{"formula": "fluorinated rutile SnO2(110), with 9.3 F per nm²", "case": "reaction Sn* + 4 F* + 3 HNMe2(g) → Sn vacancy + SnF(NMe2)3(g) + 3 HF(g) at a top Sn atom (originally bonded to 5 O and 1 F), 1.29 nm² cell", "xc": "RPBE//r2SCAN+rVV10", "remark": "r2SCAN+rVV10 missed its lab check on which materials etch; sensitive to the slab's thickness", "overall reaction energy per removed atom [eV]": 4.58}
{"formula": "bulk SnF4", "sg": "I4/mmm", "case": "etch reaction SnF4(s) + CH3CN(g) → SnF4(CH3CN)(g)", "xc": "rev-vdW-DF2//r2SCAN+rVV10", "remark": "only r2SCAN+rVV10 has a lab check's verdict", "overall reaction energy per removed atom [eV]": 0.75}
{"formula": "SrF2(111) slab", "case": "reaction Sr* + 2 F* + CH3COOH(g) → Sr vacancy + SrF(CH3COO)(g) + HF(g) at a top Sr atom (originally bonded to 7 F), lateral cell area of 1.29 nm²", "xc": "r2SCAN+rVV10", "remark": "this method missed its lab check on which materials etch", "overall reaction energy per removed atom [eV]": 6.41}
{"formula": "α-AlF3, (11-20) surface", "case": "reaction Al* + 3 F* + Zn(C2H5)2(g) → Al vacancy + AlF2(C2H5)(g) + ZnF(C2H5)(g) at a top Al atom (originally bonded to 5 F), lateral cell area of 1.39 nm²", "xc": "rev-vdW-DF2//r2SCAN+rVV10", "remark": "r2SCAN+rVV10 missed its lab check on which materials etch", "overall reaction energy per removed atom [eV]": 4.01}
{"formula": "solid MgF2", "sg": "P42/mnm", "case": "etch reaction MgF2(s) + 2 CH3OH(g) → Mg(OCH3)2(g) + 2 HF(g)", "xc": "HSE06-D3(BJ)//r2SCAN+rVV10", "remark": "only r2SCAN+rVV10 has a lab check's verdict", "overall reaction energy per removed atom [eV]": 5.54}
{"formula": "fluorine-terminated m-ZrO2(-111) with a F surface density of 18.0 nm⁻²", "case": "reaction Zr* + 4 F* + CO(g) → Zr vacancy + ZrF4(CO)(g) at a top Zr atom (originally bonded to 6 F; already out on the surface, 6.4 Å from its lattice site), rebuilt surface structure, A_cell = 1.33 nm²", "xc": "RPBE//r2SCAN+rVV10", "remark": "not checked against measurements; the surface has many rebuilt forms, and lower ones may exist; the surface is metastable, as it has a lower form", "overall reaction energy per removed atom [eV]": 0.80}
{"formula": "solid PdCl2", "sg": "Pnnm", "case": "etch reaction PdCl2(s) + HBr(g) → PdClBr(g) + HCl(g)", "xc": "rev-vdW-DF2//r2SCAN+rVV10", "remark": "only r2SCAN+rVV10 has a lab check's verdict; another spin state is close in energy", "overall reaction energy per removed atom [eV]": 2.39}
{"formula": "solid CdF2", "sg": "Fm-3m", "case": "etch reaction CdF2(s) + HI(g) → CdFI(g) + HF(g)", "xc": "r2SCAN+rVV10", "overall reaction energy per removed atom [eV]": 2.03}